{"compound": "fluorinated monoclinic HfO2(001), with 7.6 bridging F per nm²", "system": "Mo atom (bonded to 6 F, and to O of the surface) of intact adsorbed MoF6, coverage 0.95 per nm²", "method": "r²SCAN ΔSCF on r²SCAN+rVV10 geometries", "remark": "not checked against measurements; one of several forms of this termination; the surface is metastable, as it has a lower form; partly dissociated, with a bond stretched by over 18%; at best metastable, as a reacted form is lower; less sure for a transition metal in a compound", "ΔBE_initial(Mo 3d5/2) vs. Mo bonded to 6 F in MoF6(g) [eV]": -0.14}
{"compound": "c-boron nitride", "system": "C–Mg defect pair (C_B–Mg_B), charge +1, spin 1/2, about Cs symmetry, nucleus: Mg with 4 N at 1.83 to 1.85 Å, part of the defect, 1.85 Å from the atom with the most spin", "method": "HSE06", "remark": "the isotropic part lacks core polarization", "²⁵Mg principal hyperfine coupling constant of smallest magnitude [MHz]": -0.72, "²⁵Mg A-tensor eigenvalue ranked second by absolute value [MHz]": 11.0, "largest-magnitude ²⁵Mg A-tensor eigenvalue [MHz]": 11.0}
{"compound": "H interstitial defect in amorphous SnO2", "method": "HISS", "remark": "a learned potential made the glass; not checked against measurements", "RMS deviation of the transition level E(+1/-1) from its site average (only the hydride considered at q = -1) [eV]": 0.29}
{"compound": "amorphous Ga-Zn oxide (Ga:Zn = 2:1)", "system": "O atom (bonded to 1 Ga and 2 Zn; 3.83 Å from the defect) at an O vacancy (charge +2; the missing O was bonded to 2 Ga and 2 Zn; nearest metals Ga at 2.2 Å, Zn at 2.4 Å, Ga at 2.4 Å, Zn at 2.7 Å and Zn at 2.8 Å)", "method": "LAK on r²SCAN geometries", "remark": "such values missed their lab check; a learned potential made the glass", "¹⁷O NMR quadrupolar coupling parameter C_Q [MHz]": 5.09}
{"compound": "gaseous CuC10H21N2 in the saturated vapor over solid Cu2(C10H21N2)2 (C10H21N2 has SMILES CCC(C)N=C(C)[N-]C(C)CC)", "system": "type: molecular crystal, space group: C2/c, Z (primitive): 2, model: ordered (actual crystal disordered)", "method": "rev-vdW-DF2", "remark": "this method missed its lab check on differences between like compounds; melting and decomposition are ignored; this method overstates metal-organics' vapor pressures, on average over tenfold; the crystal's structure is less sure, from a coarse mesh; a very soft mode may overstate the entropy and pressure; this functional's sublimation energies depend on the pseudopotentials", "mole fraction x at the 1 Torr vapor-pressure temperature": 3e-17}
{"compound": "a single Ag adatom on Rh(111) under 1.5% of biaxial tension", "method": "r²SCAN+rVV10", "remark": "this method missed its lab check on metal adatoms; the slab's magnetism may be an artefact", "adsorption energy referenced to the isolated gas-phase atom (negative if bound) [eV]": -2.869}
{"compound": "product complex of the gas-phase ligand exchange Ti(N(CH3)2)2Cl2 + SiH2Cl2 → Ti(N(CH3)2)Cl3 + SiH2ClN(CH3)2", "system": "singlet state", "method": "ωB97X-D3(BJ)", "Si-N bond distance (bond that forms during the reaction) [angstrom]": 1.78, "MBO of the Si–N bond that forms in the reaction": 0.91}
{"compound": "non-crystalline In-Zn oxide of metal composition In:Zn = 2:1", "system": "O atom (bonded to 2 In and 2 Zn; 3.39 Å from the defect) at interstitial H (charge +1; as a hydroxyl; nearest metals In at 2.6 Å, In at 2.7 Å, In at 3.0 Å, In at 3.1 Å and In at 3.1 Å)", "method": "HSE06 on r²SCAN geometries", "remark": "such values missed their lab check; a learned potential made the glass; includes a lasting rearrangement of the glass; the sign means little, as η is near 1", "¹⁷O NMR quadrupolar coupling parameter C_Q [MHz]": -2.64}